DFT results

monoclinic BiInGeO5 [C2/c]
functional: r²SCAN
average Bi Bader charge: 2.02 e
average In Bader charge: 2.02 e
average Ge Bader charge: 2.43 e
average O Bader charge: -1.29 e

orthorhombic Zr3Pt3ZnIn2 [Amm2]
functional: r²SCAN
average Zr Bader charge: 1.73 e
average Pt Bader charge: -1.84 e
average Zn Bader charge: 0.07 e
average In Bader charge: 0.14 e

Ta3CS3 [P21/m]
functional: r²SCAN
average Ta Bader charge: 1.75 e
average C Bader charge: -2.05 e
average S Bader charge: -1.07 e

orthorhombic CaYRh6B4 [Pmmm]
functional: r²SCAN
average Ca Bader charge: 1.37 e
average Y Bader charge: 1.64 e
average Rh Bader charge: -0.46 e
average B Bader charge: -0.06 e

trigonal La2YSb3 [P-3m1]
functional: r2SCAN+rVV10
average La Bader charge: 1.59 e
average Y Bader charge: 1.75 e
average Sb Bader charge: -1.64 e

tetragonal Ag2HgSnTe4 [I-42m]
functional: r2SCAN+rVV10
average Ag Bader charge: 0.12 e
average Hg Bader charge: 0.18 e
average Sn Bader charge: 0.81 e
average Te Bader charge: -0.31 e

tetragonal Nb2CrPt9 [P4/mmm]
functional: r²SCAN
average Nb Bader charge: 1.73 e
average Cr Bader charge: 1.09 e
average Pt Bader charge: -0.51 e

hexagonal Ca3Ag2AuIn3 [P-62m]
functional: r²SCAN
average Ca Bader charge: 1.38 e
average Ag Bader charge: -1.11 e
average Au Bader charge: -1.32 e
average In Bader charge: -0.20 e

orthorhombic La7Ag2Te2 [Imm2]
functional: r²SCAN
average La Bader charge: 0.96 e
average Ag Bader charge: -1.85 e
average Te Bader charge: -1.52 e

tetragonal LaNiSb2 [P4/nmm]
functional: r²SCAN
average La Bader charge: 1.52 e
average Ni Bader charge: -0.32 e
average Sb Bader charge: -0.60 e

monoclinic TlBiCl4 [C2/c]
functional: r2SCAN+rVV10
average Tl Bader charge: 0.79 e
average Bi Bader charge: 1.74 e
average Cl Bader charge: -0.63 e

tetragonal Na2CuNbS4 [P-42m]
functional: r2SCAN+rVV10
average Na Bader charge: 0.87 e
average Cu Bader charge: 0.49 e
average Nb Bader charge: 1.83 e
average S Bader charge: -1.02 e

rhombohedral ordered Hf0.25Zr0.75Ru [R-3m]
functional: r²SCAN
average Hf Bader charge: 1.55 e
average Zr Bader charge: 1.56 e
average Ru Bader charge: -1.56 e

tetragonal La2TlGe2 [P4/mbm]
functional: r²SCAN
average La Bader charge: 1.44 e
average Tl Bader charge: -0.55 e
average Ge Bader charge: -1.16 e

KNaRhF6 [P312]
functional: r²SCAN
average K Bader charge: 0.92 e
average Na Bader charge: 0.91 e
average Rh Bader charge: 2.02 e
average F Bader charge: -0.64 e

Ba3ZnSb2O9 [P63/mmc]
functional: r²SCAN
average Ba Bader charge: 1.61 e
average Zn Bader charge: 1.45 e
average Sb Bader charge: 2.96 e
average O Bader charge: -1.36 e